- amorphous Ti38B25N37 with one Ti atom replaced by Ge, mean over sites: RPBE on r2SCAN geometries (remark: not checked against measurements; a learned potential made the glass; some hops don't start from their lowest state; sites were chosen for an easy hop of the host's atom) binding energy of the solute–V_Ti pair at neighbouring sites (positive = bound) 0.24 eV
- anatase TiO2 (I41/amd) with H on 1.56% of the O sites (9.1×10²⁰ cm⁻³), periodic array of neutral dopants, at the undoped r2SCAN lattice, no spin-orbit coupling: TASK on r2SCAN geometries (remark: not checked against measurements) Fermi energy referenced to the CBM (RBA, dopant-free host, same electron density) 0.302 eV, DOS(EF) of the pristine host under equivalent rigid-band electron doping 5.5e+21 per eV per cm³
- AbA–BcB stacking of bilayer MoSSe with its Se-Mo-S sheets in Se-to-Se contact, at +4% biaxial strain, sites lettered from the bottom, anions in capitals: optB86b-vdW (remark: not checked against measurements) electrostatic potential jump from the vacuum below to the vacuum above -53.8 mV, rigid-layer shear (C) mode frequency 19.8 cm^-1, layer-breathing mode (LBM) frequency for rigid layers 32.4 cm^-1, energy difference between the two topmost valence bands at K 61 meV, avg. ESP at upper-layer atoms minus avg. ESP at lower-layer atoms -51.6 mV
- TaO(OH)2-NHTaO(OH)2 + HF2⁻ reaction in water (Ta–N cleavage, cluster model of an oxidized Ta nitride surface), 3 further explicit waters, etchant at 1 mol/L, a path on which the metal first binds the new group: ωB97M-V/SMD//B3LYP-D4 (remark: this method missed its lab check; the metal has fewer neighbors than in many solids, so may react far more easily than its film; the metal may hold too few waters; ωB97M-V's barriers on metals are below measured ones; forms with a further bridge, which can be much lower, were left out) ΔG‡(25 °C, largest rise from reactants or any earlier minimum) 45.9 kJ mol⁻¹, log10 of the pseudo-first-order Eyring rate constant per bond in s⁻¹ at 25 °C and 1 mol/L etchant 4.8